First-principles data

compound & space group & case & functional & result \\
\hline
SSiTe & No. 166 & - & rev-vdW-DF2 & density of states within about 0.2 eV of the Fermi level 0.345 states/eV per atom \\
La$_4$O$_8$Pd$_3$ & No. 139 & +1.6% biaxial (001) strain at constant perpendicular cell length & r²SCAN & mean distance to the nearest neighbour 2.250 Å; shortest distance from O to its first shell of neighbours 2.103 Å; longest distance from O to its first shell of neighbours 2.418 Å \\